Relaxed structures from a DFT study of P on Ge's site next to interstitial F in SiGe (F-43m); an ordered alloy

They can include metastable forms, forms that only their symmetry keeps from distorting, and reference structures, such as a clean host or a free molecule. Many lattices were held, and may come from another functional. Learned potentials proposed many of the starting structures, and made any amorphous part.

A supercell with the defect (1 F, 31 Ge, 1 P and 32 Si atoms), relaxed in r2SCAN:
65
Lattice="-0.0001 0 -11.0936 11.0935 0 0.0001 0 -11.0935 0" pbc="T T T"
Ge 8.299 -8.299 -11.089
Ge 5.526 -5.526 -11.08
Ge 11.072 -11.072 -10.983
Si 1.446 -4.107 -9.76
Si 4.106 -1.446 -9.761
Si 1.395 -9.692 -9.672
Si 6.927 -9.715 -9.7
Si 4.162 -6.94 -9.705
Si 9.715 -6.927 -9.7
Si 6.94 -4.162 -9.705
Si 9.692 -1.395 -9.672
Ge -0.001 -8.313 -8.307
Ge 5.552 -8.327 -8.315
Ge 8.326 -5.552 -8.315
Ge 2.787 -5.526 -8.341
Ge 0.023 -2.774 -8.329
Ge 5.526 -2.787 -8.341
Ge 2.774 -0.023 -8.329
Ge 8.312 0 -8.307
Si 1.386 -6.911 -6.956
Si 6.91 -1.387 -6.957
Si 4.167 -9.716 -6.941
Si 9.712 -9.712 -6.93
Si 6.94 -6.94 -6.927
Si 4.162 -4.162 -6.927
Si 9.715 -4.167 -6.941
Si 1.386 -1.386 -6.932
Ge 2.778 -8.3 -5.568
Ge 0 -5.56 -5.555
Ge 8.299 -2.778 -5.568
Ge 5.56 0 -5.555
Ge 8.328 -8.328 -5.539
Ge 5.552 -5.552 -5.541
Ge 2.774 -2.774 -5.54
Ge 0.005 -0.005 -5.549
Si 1.418 -9.694 -4.173
Si 6.937 -9.713 -4.155
Si 4.167 -6.927 -4.152
Si 9.712 -6.938 -4.155
Si 1.395 -4.195 -4.175
Si 6.927 -4.167 -4.152
Si 4.195 -1.395 -4.175
Si 9.694 -1.419 -4.173
Ge 2.884 -11.072 -2.795
Ge 0.005 -8.318 -2.768
Ge 5.56 -8.313 -2.774
Ge 8.312 -5.56 -2.774
Ge 2.775 -5.538 -2.75
Ge 11.072 -2.885 -2.795
Ge 5.538 -2.775 -2.75
Ge 8.319 -0.005 -2.768
F 0.154 -0.154 -2.62
Si 1.172 -1.173 -1.602
Si 4.195 -9.692 -1.379
Si 9.694 -9.694 -1.355
Si 1.386 -6.935 -1.387
Si 6.911 -6.911 -1.387
Si 9.692 -4.195 -1.378
Si 6.935 -1.386 -1.387
Si 4.107 -4.107 -1.327
P 2.715 -2.714 -0.059
Ge 2.774 -8.327 0.001
Ge 0.023 -5.538 0.001
Ge 8.327 -2.774 0.001
Ge 5.538 -0.023 0.001

A supercell with the defect (1 F, 31 Ge, 1 P and 32 Si atoms), relaxed in HSE06:
65
Lattice="-0.0001 0 -11.0936 11.0935 0 0.0001 0 -11.0935 0" pbc="T T T"
Ge 8.302 -8.302 -11.092
Ge 0.024 -5.538 -11.092
Ge 5.526 -5.527 -11.08
Ge 5.538 -0.024 -11.092
Ge 11.075 -11.075 -10.985
Si 1.448 -4.105 -9.762
Si 4.104 -1.449 -9.763
Si 1.395 -9.692 -9.673
Si 6.927 -9.714 -9.701
Si 4.161 -6.939 -9.705
Si 9.714 -6.927 -9.701
Si 6.939 -4.162 -9.705
Si 9.692 -1.396 -9.673
Ge -0.001 -8.313 -8.307
Ge 5.552 -8.326 -8.315
Ge 8.326 -5.552 -8.315
Ge 2.786 -5.527 -8.34
Ge 0.024 -2.775 -8.329
Ge 5.526 -2.786 -8.34
Ge 2.774 -0.024 -8.329
Ge 8.313 0.001 -8.307
Si 1.386 -6.911 -6.956
Si 6.911 -1.386 -6.956
Si 4.165 -9.714 -6.94
Si 9.711 -9.712 -6.93
Si 6.939 -6.939 -6.928
Si 4.161 -4.162 -6.928
Si 9.714 -4.166 -6.94
Si 1.385 -1.386 -6.932
Ge 2.775 -8.301 -5.565
Ge -0.001 -5.56 -5.554
Ge 8.301 -2.776 -5.565
Ge 5.56 0.001 -5.554
Ge 8.328 -8.328 -5.539
Ge 5.551 -5.552 -5.54
Ge 2.774 -2.774 -5.541
Ge 0.005 -0.005 -5.548
Si 1.417 -9.698 -4.17
Si 6.937 -9.712 -4.155
Si 4.166 -6.927 -4.153
Si 9.711 -6.937 -4.155
Si 1.396 -4.195 -4.176
Si 6.926 -4.166 -4.153
Si 4.195 -1.396 -4.176
Si 9.697 -1.417 -4.17
Ge 2.885 -11.074 -2.793
Ge 0.005 -8.319 -2.769
Ge 5.56 -8.313 -2.774
Ge 8.313 -5.56 -2.774
Ge 11.074 -2.885 -2.793
Ge 8.319 -0.005 -2.769
Ge 2.775 -5.538 -2.75
Ge 5.538 -2.775 -2.749
F 0.157 -0.157 -2.625
Si 1.172 -1.173 -1.604
Si 4.195 -9.691 -1.377
Si 9.697 -9.698 -1.358
Si 1.386 -6.935 -1.388
Si 6.911 -6.911 -1.387
Si 9.691 -4.195 -1.377
Si 6.935 -1.386 -1.388
Si 4.104 -4.105 -1.325
P 2.714 -2.714 -0.059
Ge 2.774 -8.326 0.001
Ge 8.326 -2.774 0.001

A supercell with the defect (1 F, 31 Ge, 1 P and 32 Si atoms), relaxed in PBEsol:
65
Lattice="-0.0001 0 -11.0936 11.0935 0 0.0001 0 -11.0935 0" pbc="T T T"
Ge 0.023 -5.538 -11.092
Ge 5.525 -5.525 -11.082
Ge 5.538 -0.023 -11.092
Ge 11.078 -11.078 -10.982
Si 1.445 -4.103 -9.764
Si 4.102 -1.446 -9.765
Si 1.396 -9.691 -9.671
Si 6.928 -9.714 -9.702
Si 4.161 -6.94 -9.706
Si 9.713 -6.928 -9.701
Si 6.939 -4.162 -9.706
Si 9.69 -1.397 -9.671
Ge 8.312 -11.092 -8.307
Ge 5.552 -8.326 -8.316
Ge 11.092 -8.312 -8.307
Ge 8.326 -5.552 -8.316
Ge 2.785 -5.525 -8.342
Ge 0.023 -2.775 -8.329
Ge 5.524 -2.786 -8.343
Ge 2.775 -0.023 -8.329
Si 1.386 -6.912 -6.956
Si 6.911 -1.386 -6.957
Si 4.166 -9.714 -6.94
Si 9.711 -9.712 -6.93
Si 6.939 -6.939 -6.928
Si 4.161 -4.162 -6.928
Si 9.713 -4.166 -6.94
Si 1.385 -1.385 -6.933
Ge 5.56 -11.092 -5.555
Ge 2.773 -8.305 -5.562
Ge 11.092 -5.56 -5.555
Ge 8.304 -2.773 -5.563
Ge 8.327 -8.328 -5.54
Ge 5.551 -5.552 -5.541
Ge 2.773 -2.774 -5.542
Ge 0.005 -0.005 -5.549
Si 1.412 -9.704 -4.163
Si 6.937 -9.712 -4.156
Si 4.166 -6.928 -4.153
Si 9.712 -6.937 -4.156
Si 1.396 -4.197 -4.177
Si 6.928 -4.166 -4.153
Si 4.196 -1.397 -4.177
Si 9.704 -1.413 -4.164
Ge 2.886 -11.078 -2.79
Ge 0.005 -8.318 -2.769
Ge 5.56 -8.312 -2.775
Ge 8.312 -5.56 -2.775
Ge 2.776 -5.538 -2.751
Ge 11.078 -2.886 -2.79
Ge 5.538 -2.775 -2.751
Ge 8.318 -0.005 -2.769
F 0.148 -0.149 -2.626
Si 1.191 -1.192 -1.583
Si 4.196 -9.691 -1.378
Si 9.704 -9.704 -1.361
Si 1.385 -6.934 -1.388
Si 6.911 -6.912 -1.387
Si 9.69 -4.197 -1.377
Si 6.934 -1.385 -1.388
Si 4.103 -4.103 -1.328
P 2.701 -2.701 -0.073
Ge 2.773 -8.326 0
Ge 8.305 -8.305 -0.001
Ge 8.325 -2.774 0

A supercell with the defect (1 F, 31 Ge, 1 P and 32 Si atoms), relaxed in RPBE:
65
Lattice="-0.0001 0 -11.0936 11.0935 0 0.0001 0 -11.0935 0" pbc="T T T"
Ge 0.022 -5.538 -11.091
Ge 5.523 -5.523 -11.082
Ge 5.538 -0.022 -11.092
Ge 11.079 -11.08 -10.979
Si 1.445 -4.101 -9.766
Si 4.1 -1.446 -9.767
Si 1.397 -9.69 -9.67
Si 6.927 -9.713 -9.702
Si 4.161 -6.94 -9.706
Si 9.713 -6.927 -9.702
Si 6.939 -4.161 -9.706
Si 9.689 -1.398 -9.67
Ge 8.311 -11.091 -8.308
Ge 5.551 -8.325 -8.316
Ge 11.09 -8.312 -8.308
Ge 8.325 -5.551 -8.316
Ge 2.785 -5.523 -8.344
Ge 0.022 -2.776 -8.329
Ge 5.522 -2.786 -8.345
Ge 2.775 -0.022 -8.329
Si 1.385 -6.909 -6.959
Si 6.908 -1.386 -6.959
Si 4.165 -9.714 -6.94
Si 9.711 -9.712 -6.93
Si 6.939 -6.939 -6.928
Si 4.161 -4.161 -6.928
Si 9.713 -4.166 -6.94
Si 1.385 -1.385 -6.933
Ge 5.56 -11.091 -5.556
Ge 2.773 -8.302 -5.566
Ge 11.091 -5.56 -5.556
Ge 8.301 -2.774 -5.566
Ge 8.327 -8.327 -5.54
Ge 5.551 -5.551 -5.542
Ge 2.773 -2.773 -5.542
Ge 0.004 -0.004 -5.55
Si 1.418 -9.702 -4.166
Si 6.937 -9.712 -4.156
Si 4.165 -6.927 -4.154
Si 9.711 -6.937 -4.156
Si 1.397 -4.198 -4.178
Si 6.927 -4.166 -4.154
Si 4.197 -1.398 -4.178
Si 9.701 -1.418 -4.166
Ge 2.888 -11.08 -2.788
Ge 0.004 -8.317 -2.769
Ge 5.559 -8.311 -2.777
Ge 8.311 -5.56 -2.776
Ge 2.776 -5.538 -2.751
Ge 11.079 -2.888 -2.788
Ge 5.539 -2.776 -2.751
Ge 8.317 -0.004 -2.769
F 0.152 -0.155 -2.622
Si 1.21 -1.211 -1.563
Si 4.197 -9.69 -1.377
Si 9.701 -9.702 -1.356
Si 1.385 -6.934 -1.388
Si 6.908 -6.909 -1.389
Si 9.689 -4.198 -1.376
Si 6.934 -1.385 -1.388
Si 4.101 -4.101 -1.328
P 2.702 -2.703 -0.072
Ge 2.773 -8.326 -0.001
Ge 8.301 -8.301 0
Ge 8.325 -2.773 -0.001
